First-principles data

r2SCAN ΔSCF on r2SCAN+rVV10 geometries run on surface-hydroxylated anatase TiO2(001) (4.7 OH_t/nm²), surface Ti atom (bonded to 5 O, and to F of the adsorbate; 1.6 Å below the adsorbate-free surface's top heavy atom; one of 2 alike) beside intact adsorbed ClF3, adsorbed at an areal density of 0.78/nm² (remark: its lab check passed, but had no case like this; the real surface's full reconstruction is left out; partly dissociated, with a bond stretched by over 18%; less sure for a transition metal in a compound) finished: core-level Ti 2p3/2 binding-energy shift (relative to the substrate's own line) = 0.12 eV, initial-state part of the Ti 2p3/2 shift (relative to the substrate's own line) = -0.05 eV, final-state (screening) part of the Ti 2p3/2 shift (relative to the substrate's own line) = 0.17 eV
TASK on r2SCAN geometries run on cubic BN (F-43m) containing 1.3×10²¹ cm⁻³ substitutional Ge on N sites (1.56% site fraction), neutral dopants in a periodic supercell, lattice constants fixed at the undoped r2SCAN values, 3m site symmetry, without SOC (remark: not checked against measurements; another form is close in energy, and other methods may prefer it) finished: calculated mean energy of the lowest minority-spin impurity band in the gap (above the valence band edge) = 1.94 eV, calculated bottom of the lowest minority-spin impurity band in the gap (above the valence band edge) = 1.75 eV, calculated top of the lowest minority-spin impurity band in the gap (above the valence band edge) = 2.19 eV, filling of the lowest minority-spin impurity band in the gap = 100 %, share on Ge of the lowest minority-spin impurity band in the gap = 35 %, share on Ge's neighbors of the lowest minority-spin impurity band in the gap = 27 %
HSE06 run on wurtzite beryllium oxide [P6_3mc, no. 186], Au_i migration, path: the lowest for long-range travel within one plane, charge +1 (remark: not checked against measurements) finished: migration barrier = 1.13 eV
r2SCAN on r2SCAN+rVV10 geometries run on (010) β-Ga2O3 hydroxylated to 5.8 bridging and 5.8 terminal OH/nm², O atom (in CH3O; bonded to C, and to Ga of the surface; accepting an H bond from O) of the adsorbed product of the step OH* + MeOH → OMe* + H2O, adsorbed at an areal density of 0.73/nm² (remark: the product may have lower forms) finished: Bader charge of O (ground state) = -1.24 e, Bader charge of O (with the core hole, counting its charge) = -0.72 e, adsorbate's gain of Bader electrons with the core hole (which overstates the charge transfer) = 0.28
HSE06 run on near-interface W_Zn plus H in an a-Al2O3/a-InGaZn4O7 stack, z = 2.7 Å into amorphous InGaZn4O7, with z = 0 at interface 1 (remark: one site in one model; this method missed its lab check) finished: isotropic W-183 hyperfine coupling of the atom with the most spin (charge state +4) = -83.2 MHz
r²SCAN run on Si DB backed by three Si atoms near the Si(001)/Al2O3 interface, 0.9 Å into the Si from interface 1, the upper (001) face of Si against Al2O3, total charge -1, reaction: Si-H + H in a bond of the channel → bare Si + H2 (remark: one path at one site in one model; the bonds that change differ from those named; the products have a lower arrangement; the same calculation in HSE06 missed its lab check) finished: reverse barrier = 1.01 eV, reaction energy (final less initial state) = 0.96 eV
r2SCAN molecular dynamics run on OH-terminated a-InGaZnO4, reconstructed, with 3.4 Br/nm² substituted for OH, recoil ejection of Zn from the surface, kick along the outward normal to Zn, 3 Zn-O and 1 Zn-Br bonds to the surface, 1.80 Å below the highest atom, 1.16 nm² cell at 0 K, one trajectory at 13.34 eV recoil (remark: a learned potential made the glass) finished: kinetic energy of the Zn along the normal (at 73.02 fs) = 3.77 eV, kinetic energy of the Zn along the normal (at 89.52 fs) = 2.63 eV, kinetic energy of the Zn along the normal (at 109.02 fs) = 1.65 eV, kinetic energy of the Zn along the normal (at 136.02 fs) = 0.77 eV, kinetic energy of the Zn along the normal (at 175.02 fs) = 0.39 eV, kinetic energy of the Zn along the normal (at 235.02 fs) = 0.16 eV
r²SCAN run on 3C polytype of SiC (F-43m) with beryllium substituting for 3.12% of the carbon at a dopant density of 1.5×10²¹ cm⁻³, neutral dopants in a periodic supercell, lattice constants fixed at the undoped r2SCAN values, -42m site symmetry, without SOC (remark: not checked against measurements) finished: calculated band gap of the undoped host = 1.720 eV